First-principles data

amorphous In-Ga-Zn-O (In:Ga:Zn = 4:2:3), O atom (bonded to 3 Ga at 1.86 to 1.94 Å), defect-free, quenched sample 3
functional: DFT-r2SCAN
remark: such values missed their lab check; a learned potential made the glass
¹⁷O quadrupolar coupling constant C_Q: 4.38 MHz
η_Q: 0.28

amorphous InGaZnO₄ with a low mass density of 5.24 g cm⁻³, O atom (bonded to 1 In, 1 Ga and 1 Zn at 1.85 to 2.11 Å), defect-free, quenched sample 7
functional: LAK on r2SCAN geometries
remark: such values missed their lab check; a learned potential made the glass
¹⁷O quadrupolar coupling constant C_Q: 4.67 MHz

amorphous In-Zn oxide (In:Zn = 1:1), O atom (bonded to 1 In and 3 Zn; 3.46 Å from the defect) at interstitial H (charge -1; as a hydroxyl; nearest metals In at 2.3 Å, In at 2.7 Å, Zn at 2.8 Å, In at 2.8 Å and Zn at 3.0 Å)
functional: LAK on r2SCAN geometries
remark: such values missed their lab check; a learned potential made the glass; it may ionize in a larger cell; metals trap two of the electrons, and in HSE06 such forms are almost never as stable as charge +1; includes a lasting rearrangement of the glass; the sign means little, as η is near 1
¹⁷O quadrupolar coupling constant C_Q: 1.28 MHz

amorphous In-Ga-Zn-O (In:Ga:Zn = 10:1:1), O atom (bonded to 2 Ga and 1 Zn; 3.29 Å from the defect) at an O vacancy holding two H (charge +2; as one H on metal and a hydroxyl; the missing O was bonded to 2 In, 1 Ga and 1 Zn; nearest metals In at 2.1 Å, Zn at 2.2 Å, In at 2.2 Å, Ga at 2.4 Å and Ga at 3.7 Å)
functional: HSE06 on r2SCAN geometries
remark: such values missed their lab check; a learned potential made the glass
¹⁷O quadrupolar coupling constant C_Q: 4.53 MHz

non-crystalline In₂O₃, O atom (bonded to 3 In at 2.08 to 2.16 Å), defect-free, quenched sample 1
functional: DFT-r2SCAN
remark: such values missed their lab check; a learned potential made the glass
¹⁷O quadrupolar coupling constant C_Q: 3.91 MHz
η_Q: 0.19

amorphous In-Ga mixed oxide with a molar In-to-Ga ratio of 3:1, O atom (bonded to 1 In and 2 Ga; to 2 In and 1 Ga without the defect; 2.91 Å from the defect) at interstitial H (charge -1; as a hydroxyl; nearest metals In at 2.6 Å, In at 2.6 Å, In at 2.7 Å, Ga at 2.8 Å and Ga at 2.9 Å)
functional: DFT-r2SCAN
remark: such values missed their lab check; a learned potential made the glass; it may ionize in a larger cell; metals trap two of the electrons, and in HSE06 such forms are almost never as stable as charge +1
¹⁷O quadrupolar coupling constant C_Q: 5.01 MHz
η_Q: 0.26

amorphous In-Ga-Zn-O (In:Ga:Zn = 2:2:1), O atom (bonded to 1 In, 2 Ga and 1 Zn; to 1 In and 2 Ga without the defect; 3.47 Å from the defect) at interstitial H (charge +1; as a hydroxyl; nearest metals Ga at 2.4 Å, In at 2.5 Å, Ga at 2.5 Å, Zn at 2.6 Å and Ga at 2.9 Å)
functional: DFT-r2SCAN
remark: such values missed their lab check; a learned potential made the glass
¹⁷O quadrupolar coupling constant C_Q: -3.85 MHz
η_Q: 0.51

amorphous In-Ga-Zn-O (In:Ga:Zn = 1:3:2), O atom (bonded to 1 In and 2 Zn; 2.74 Å from the defect) at an O vacancy holding one H (charge -1; as H on metal; the missing O was bonded to 1 In and 2 Ga; nearest metals Ga at 1.5 Å, Ga at 1.7 Å, In at 2.7 Å, Zn at 3.1 Å and In at 3.5 Å)
functional: LAK on r2SCAN geometries
remark: such values missed their lab check; a learned potential made the glass; metals trap two of the electrons, and in HSE06 such forms are almost never as stable as charge +1
¹⁷O quadrupolar coupling constant C_Q: 4.56 MHz

amorphous In-Ga-Zn-O (In:Ga:Zn = 3:1:2), O atom (bonded to 2 In and 1 Ga; 2.82 Å from the defect) at an O vacancy holding two H (charge +2; as one H on metal and a hydroxyl; the missing O was bonded to 4 In; nearest metals In at 2.0 Å, In at 2.2 Å, In at 2.3 Å, In at 2.5 Å and Ga at 3.5 Å)
functional: DFT-r2SCAN
remark: such values missed their lab check; a learned potential made the glass; includes a lasting rearrangement of the glass; the sign means little, as η is near 1
¹⁷O quadrupolar coupling constant C_Q: 3.72 MHz
η_Q: 0.94

amorphous In-Ga-Zn-O (In:Ga:Zn = 3:2:1), O atom (of a hydroxyl; neighbours In at 2.15 Å (which has 6 O), In at 2.19 Å (5 O), Zn at 2.42 Å (5 O); H at 0.985 Å; 0.98 Å from the defect) at interstitial H (charge +1; as a hydroxyl; nearest metals In at 2.4 Å, In at 2.6 Å, Ga at 2.6 Å, Ga at 2.6 Å and Zn at 2.7 Å)
functional: DFT-r2SCAN
remark: such values missed their lab check; a learned potential made the glass
¹⁷O quadrupolar coupling constant C_Q: -4.96 MHz
η_Q: 0.73

amorphous In-Ga-Zn oxide (In:Ga:Zn = 4:1:1), O atom (bonded to 2 In and 1 Ga at 1.86 to 2.12 Å), defect-free, quenched sample 1
functional: LAK on r2SCAN geometries
remark: such values missed their lab check; a learned potential made the glass
¹⁷O quadrupolar coupling constant C_Q: 4.66 MHz

amorphous In-Ga mixed oxide with a molar In-to-Ga ratio of 1:1, O atom (bonded to 1 In and 2 Ga; to 2 In and 2 Ga without the defect; 3.54 Å from the defect) at an O vacancy holding two H (charge 0; as two H on metals; the missing O was bonded to 1 In and 2 Ga; nearest metals Ga at 1.8 Å, In at 2.1 Å, Ga at 2.9 Å, Ga at 3.0 Å and Ga at 3.3 Å)
functional: HSE06 on r2SCAN geometries
remark: such values missed their lab check; a learned potential made the glass; includes a lasting rearrangement of the glass
¹⁷O quadrupolar coupling constant C_Q: 4.87 MHz

amorphous In-Ga-Zn oxide (In:Ga:Zn = 5:1:6), O atom (bonded to 1 In and 3 Zn; 2.67 Å from the defect) at interstitial H (charge +1; as a hydroxyl; nearest metals Zn at 2.5 Å, In at 2.5 Å, Ga at 2.6 Å, Zn at 2.7 Å and Zn at 3.0 Å)
functional: LAK on r2SCAN geometries
remark: such values missed their lab check; a learned potential made the glass; includes a lasting rearrangement of the glass; the sign means little, as η is near 1
¹⁷O quadrupolar coupling constant C_Q: -2.11 MHz

amorphous In-Ga-Zn-O (In:Ga:Zn = 2:1:1), O atom (bonded to 2 In and 1 Zn; to 3 In and 1 Zn without the defect; 2.07 Å from the defect) at interstitial H (charge -1; as a hydroxyl; nearest metals In at 2.4 Å, In at 2.6 Å, Zn at 2.6 Å, In at 2.6 Å and In at 3.3 Å)
functional: HSE06 on r2SCAN geometries
remark: such values missed their lab check; a learned potential made the glass; it may ionize in a larger cell; metals trap two of the electrons, and in HSE06 such forms are almost never as stable as charge +1
¹⁷O quadrupolar coupling constant C_Q: 2.75 MHz

amorphous In-Zn oxide (In:Zn = 5:1), O atom (bonded to 3 In; 2.75 Å from the defect) at interstitial H (charge +1; as a hydroxyl; nearest metals In at 2.4 Å, In at 2.5 Å, In at 2.6 Å, In at 2.8 Å and In at 3.3 Å)
functional: HSE06 on r2SCAN geometries
remark: such values missed their lab check; a learned potential made the glass
¹⁷O quadrupolar coupling constant C_Q: 5.57 MHz

amorphous In-Ga-Zn-O (In:Ga:Zn = 1:1:4), O atom (bonded to 2 In and 2 Zn at 1.96 to 2.20 Å), defect-free, quenched sample 4
functional: HSE06 on r2SCAN geometries
remark: such values missed their lab check; a learned potential made the glass; the sign means little, as η is near 1
¹⁷O quadrupolar coupling constant C_Q: -2.62 MHz

amorphous Ga-Zn mixed oxide with a molar Ga-to-Zn ratio of 1:1, O atom (bonded to 2 Ga and 1 Zn at 1.83 to 1.93 Å), defect-free, quenched sample 1
functional: HSE06 on r2SCAN geometries
remark: such values missed their lab check; a learned potential made the glass
¹⁷O quadrupolar coupling constant C_Q: 5.35 MHz

amorphous In-Ga-Zn-O (In:Ga:Zn = 2:1:2), O atom (bonded to 2 In, 1 Ga and 1 Zn at 1.87 to 2.51 Å), defect-free, quenched sample 2
functional: r2SCAN with semicore states
remark: such values missed their lab check; a learned potential made the glass
¹⁷O quadrupolar coupling constant C_Q: -1.98 MHz

amorphous In-Ga-Zn oxide (In:Ga:Zn = 3:1:1), O atom (bonded to 4 In; 3.47 Å from the defect) at an O vacancy (charge +2; the missing O was bonded to 2 In and 2 Zn; nearest metals In at 2.0 Å, Zn at 2.3 Å, Zn at 2.3 Å, In at 3.0 Å and Zn at 3.4 Å)
functional: HSE06 on r2SCAN geometries
remark: such values missed their lab check; a learned potential made the glass; includes a lasting rearrangement of the glass
¹⁷O quadrupolar coupling constant C_Q: -2.93 MHz

amorphous In-Zn mixed oxide with a molar In-to-Zn ratio of 1:3, O atom (bonded to 1 In and 3 Zn; 2.45 Å from the defect) at interstitial H (charge -1; as H on metal; nearest metals Zn at 1.7 Å, Zn at 1.7 Å, Zn at 2.5 Å, Zn at 2.7 Å and Zn at 2.8 Å)
functional: LAK on r2SCAN geometries
remark: such values missed their lab check; a learned potential made the glass; usually not the lowest form at this charge; the sign means little, as η is near 1
¹⁷O quadrupolar coupling constant C_Q: 2.67 MHz

amorphous In-Ga mixed oxide with a molar In-to-Ga ratio of 1:5, O atom (bonded to 1 In and 2 Ga; 3.90 Å from the defect) at interstitial H (charge -1; as a hydroxyl; nearest metals Ga at 2.5 Å, In at 2.6 Å, Ga at 2.7 Å, Ga at 3.0 Å and Ga at 3.1 Å)
functional: HSE06 on r2SCAN geometries
remark: such values missed their lab check; a learned potential made the glass; metals trap two of the electrons, and in HSE06 such forms are almost never as stable as charge +1
¹⁷O quadrupolar coupling constant C_Q: 5.63 MHz

non-crystalline Ga₂O₃, O atom (of a hydroxyl; neighbours Ga at 1.97 Å (which has 5 O), Ga at 2.14 Å (5 O), Ga at 2.16 Å (4 O); H at 1.001 Å; 1.0 Å from the defect) at interstitial H (charge -1; as a hydroxyl; nearest metals Ga at 2.6 Å, Ga at 2.6 Å, Ga at 2.8 Å, Ga at 2.8 Å and Ga at 2.9 Å)
functional: HSE06 on r2SCAN geometries
remark: such values missed their lab check; a learned potential made the glass; metals trap two of the electrons, and in HSE06 such forms are almost never as stable as charge +1; the sign means little, as η is near 1
¹⁷O quadrupolar coupling constant C_Q: 3.87 MHz
η_Q: 1

amorphous In-Zn oxide (In:Zn = 1:2), O atom (neighbours Zn at 1.92 Å (which has 4 O), In at 2.02 Å (4 O), In at 2.05 Å (5 O); 2.64 Å from the defect) at an O vacancy holding one H (charge +1; as H on metal; the missing O was bonded to 3 In and 1 Zn; nearest metals Zn at 2.1 Å, In at 2.1 Å, In at 2.6 Å, In at 3.1 Å and In at 3.2 Å)
functional: DFT-r2SCAN
remark: such values missed their lab check; a learned potential made the glass
¹⁷O quadrupolar coupling constant C_Q: 5.20 MHz
η_Q: 0.18

amorphous In-Ga-Zn-O (In:Ga:Zn = 5:1:3), O atom (bonded to 4 In; to 3 In without the defect; 3.14 Å from the defect) at interstitial H (charge -1; as H on metal; nearest metals In at 1.9 Å, In at 2.1 Å, Ga at 2.2 Å, Zn at 3.0 Å and Zn at 3.1 Å)
functional: HSE06 on r2SCAN geometries
remark: such values missed their lab check; a learned potential made the glass; usually not the lowest form at this charge
¹⁷O quadrupolar coupling constant C_Q: 2.79 MHz